Computed values

With rev-vdW-DF2, we obtain for the reaction Ru(C2H5)* → Ru* + C2H5* on Ru(10-11) (remark: an earlier saddle may be higher) a transition-state Ru–C bond length for the bond being broken of 2.72 angstrom, a ν‡ (magnitude of the imaginary frequency, fixed slab) of 102 1/cm, a net Bader charge of the adsorbate at the transition state of -0.21 e and a ZPE correction to Ea,fwd of -0.05 eV.

Calculations on gaseous Ta(NEt2)3 (name: tris(diethylamido)tantalum) with binary-encounter-Bethe (BEB) theory on Hartree-Fock orbitals with an ωB97M-V threshold (remark: not checked against measurements; Hartree-Fock's electronic state may differ from DFT's) yield a 50 eV total electron ionisation (EI) cross-section of 42.9 Å², a 70 eV total electron ionisation (EI) cross-section of 45.2 Å², a 100 eV total electron ionisation (EI) cross-section of 43.8 Å², a 200 eV total electron ionisation (EI) cross-section of 34.6 Å², a 500 eV total electron ionisation (EI) cross-section of 20.2 Å² and a 1000 eV total electron ionisation (EI) cross-section of 12.2 Å².

Calculations on gaseous PtMe2(cod) (name: (1,5-cyclooctadiene)dimethylplatinum) with ωB97M-V without VV10//ωB97X-D3(BJ) (remark: not checked against measurements) yield an isotropic static electronic polarizability of 22.8 Å3.

Calculations on the entrance-channel complex of the gas-phase SnCl4 + N2H4 → Sn(NH2NH)Cl3 + HCl protolysis (spin-zero state) with r2SCAN-D4//ωB97X-D3(BJ) (remark: not checked against measurements) yield a H − H(separated reactants) at 298 K of -83.2 kJ/mol.

With HSE06 on r2SCAN geometries, we obtain for an O atom (bonded to 2 In and 2 Ga; 2.46 Å from the defect) at an O vacancy (charge 0; the missing O was bonded to 1 In and 2 Ga; nearest metals Ga at 1.3 Å, Ga at 1.7 Å, In at 2.5 Å, Ga at 3.1 Å and Ga at 3.4 Å) in amorphous In-Ga-Zn oxide (In:Ga:Zn = 1:4:1) (remark: such values missed their lab check; a learned potential made the glass) a ¹⁷O quadrupole coupling constant (C_Q) of -2.68 MHz.

Calculations on gaseous TMDSO⁺ (doublet, cation of: 1,1,3,3-tetramethyldisiloxane) with ωB97X-D3(BJ) yield a minimum Hirshfeld group charge q(CH3) of -0.02 e, a highest Hirshfeld charge on any CH3 group of 0.32 e, a minimum Hirshfeld group charge q(SiH) of 0.39 e, a highest Hirshfeld charge on any SiH group of 0.55 e, a Hirshfeld charge q(O) of -0.31 e and a min. Hirshfeld spin on one CH3 group of 0.00.

Calculations on CH3 on clean TiN(100) (molecularly adsorbed at 0.86 per nm²) with r2SCAN+rVV10 yield a min. d(C–Ti), adsorbate C to surface Ti of 2.16 angstrom and a largest Δd(C-H) on adsorption of 0.018 angstrom.

With LC-ωPBE-D3(BJ)/SMD//B3LYP-D4, we obtain for the breaking of the Si-Ge bond in a cluster model of SiGe, Si(GeH3)(OH)2-GeH3, on reaction with H2F3⁻ in the aqueous phase (3 extra explicit H2O, [etchant] = 1 M, associative pathway) (remark: this method missed its lab check) a G(Int3) − G(separated reactants) at 25 °C (Int3: bond cleaved, new group on the centre) of 45.5 kJ/mol, a G(TS4) − G(separated reactants) at 25 °C (TS4 involving 5 H transfers) of 46.5 kJ/mol and a relative Gibbs energy of the post-reaction complex (25 °C, separated reactants as zero) of -84.6 kJ/mol.

With ωB97X-D3(BJ), we obtain for gaseous Ga(SMe)3⁺ (doublet, cation of: tris(methanethiolato)gallium) a shortest centre–ligand Ga–S bond distance of 2.136 angstrom, a longest Ga–S distance from the central atom to a ligand of 2.381 angstrom, a smallest ∠(S–Ga–S) of 107 degrees and a maximum bond angle θ(S-Ga-S) of 140 degrees.

Calculations on HfI2/HfSi(210) (Si termination, lattice parameters b < c < a) with r2SCAN+rVV10//rev-vdW-DF2 (remark: the same calculation in rev-vdW-DF2 missed its lab check) yield a formation energy relative to Hf(s), HI(g) and H2(g) of -4.40 eV.

Calculations on randomly distributed O interstitials in orthorhombic platinum silicide PtSi (Pnma, No. 62) (3.0 for every 100 atomic sites of the perfect crystal) with LDA on PBEsol geometries (remark: the perfect host distorts too; many defects may have changed form on relaxing) yield a Fermi-level DOS per atom of 0.23 states/(eV atom).

With r2SCAN+rVV10, we obtain for β-Si3N4(0001) with 6.0 OH and 6.0 NH per nm², after replacing 4.0 OH per nm² by Cl (1.50 nm² cell) (remark: from a provisional projection; the starting surface has a lower form) a mean ICOHP in the starting surface of the silicon–nitrogen back bonds that remain intact, surface Si subsequently bonded to 1 added Cl of -8.18 eV and a mean ICOHP of remaining silicon–nitrogen back bonds after the modification at surface Si attached to 1 added Cl of -8.18 eV.

Calculations on an O atom (bonded to 2 In and 2 Zn; 3.98 Å from the defect) at an O vacancy holding one H (charge -1; as H on metal; the missing O was bonded to 2 In, 1 Ga and 1 Zn; nearest metals In at 1.8 Å, In at 1.9 Å, In at 2.7 Å, In at 3.3 Å and Ga at 3.6 Å) in a-In–Ga–Zn–O with cation ratio In:Ga:Zn = 5:1:3 with HSE06 on r2SCAN geometries (remark: such values missed their lab check; a learned potential made the glass; it may ionize in a larger cell; metals trap two of the electrons, and in HSE06 such forms are almost never as stable as charge +1) yield a ¹⁷O quadrupole coupling constant (C_Q) of -2.16 MHz.

With r²SCAN, we obtain for polar orthorhombic (Pca21) Hf0.5Zr0.5O2 with Ge on 6.25% of the cation sites ((111) film at 0% biaxial strain, one quasi-random Hf15Zr15Ge2O64 cell, single domain, axis 1 the long one and 3 along the polarization as counted from fluorite) (remark: not checked against measurements) an out-of-plane d33,f of a substrate-clamped film of -5.11 pm/V.

Calculations on the transformation of Si(OH)3(OGa(OH)2(H2O)) into Si(OH)3(OP(O)(OH)2) by aqueous H3PO4 with release of Ga(OH)3(H2O) (solutes in molecular (undissociated) form, 1 M in pure water, implicit solvation only) with PBE0-D3(BJ)/SMD//B3LYP-D4 (remark: checked against only a few measurements) yield a Gibbs free energy change for the reaction at 25 °C of 19.4 kJ/mol.

With a mean-field microkinetic model on RPBE//rev-vdW-DF2 (worse than guessing on published processes), we obtain for thermal ALD of NiSi on Ni/Si-terminated NiSi(111) from Ni(dmap)2, then SiCl4, then H2 (doses: 10 Pa for 2 s then 100 Pa for 10 s then 100 Pa for 10 s, with 5 s purges, dmap: 1-dimethylamino-2-propoxide) (remark: this model missed its lab check; the precursor already loosens a ligand as it lands; the model has no sink for the precursor's carbon, so any that stays limits growth; saturation is unsure, as dense layers rebuild the surface; no growth of NiSi, with solid SiO2 favoured; that may be false, as this functional puts deposition too far uphill; not yet steady) a net per-cycle Ni growth at 300 °C of 0.10 atoms/nm² and a net per-cycle Si growth at 300 °C of 0.049 atoms/nm².